Simulation summary

Q: What does MACE-MPA-0 (machine-learned potential) give for SnPdY2 [#38]?
A: The volume per atom is 25.5 Å³/atom.

Task: estimate the DFT-HSE06 result for NaYSe2 [#164].
Answer: calculated bandgap 2.68 eV

Q: What does DFT-r2SCAN give for ZnBeTe2 [#31] (+1.2% [001] uniaxial strain)?
A: The static relative permittivity is 9.5.

Task: estimate the PET-MAD-S 1.6 (machine-learned potential) result for SnCdCuAgSeS3 [#1] (ε_biax = +1.5% in the (010) plane).
Answer: lowest zone-center optical phonon frequency (negative if imaginary) 40.12 cm⁻¹

Task: estimate the HSE06+BSE result for CdRb2F4 [#139] (ε_biax = -0.8% in the (001) plane).
Answer: binding energy E_bind of the lowest momentum-direct exciton 1.488 eV, lowest optically allowed excitonic transition energy 5.541 eV and 589 nm refractive index with excitonic contributions included 1.558

Task: estimate the MACE-MPA-0 (machine-learned potential) result for Hf4CB3 [#123].
Answer: volume per atom 13.9 Å³/atom

Q: What does DFT-HSE06 give for Ag2LaZn [#166]?
A: The elastic stiffness constant C13 is 42.03 GPa, the elastic stiffness constant C33 is 75.09 GPa, the elastic stiffness constant C44 is 23.16 GPa, the Poisson's ratio νH in the Hill approximation is 0.331, the aggregate compressional wave velocity VP is 3.484 km/s and the isotropic aggregate VS is 1.752 km/s.

Q: What does DFT (LDA) give for Cd2AgSc [#225]?
A: The lowest zone-center optical phonon frequency (negative if imaginary) is 118.0 cm⁻¹.

Task: estimate the DFT-PBEsol result for In4Ru3FeSc4 [#44].
Answer: density 7.918 g/cc, mean distance to the closest neighbouring atom 2.726 angstrom, cell parameter a 4.690 angstrom, length of lattice vector b 9.376 angstrom, length of lattice vector c 9.522 angstrom and mean nearest-neighbour (NN) distance of ruthenium for a coordination number of 14 2.999 angstrom

Task: estimate the DFT-PBEsol result for ZnCu3V2 [#123].
Answer: bulk modulus B 169 GPa

Q: What does DD-PBE0 give for Li3MoO3F3 [R3] (-1% biaxial strain in the (0001) plane)?
A: The calculated bandgap is 7.30 eV.

Task: estimate the DFT-r2SCAN result for Ba2H2BrCl3 [Pm].
Answer: volume per atom 26.1 Å³/atom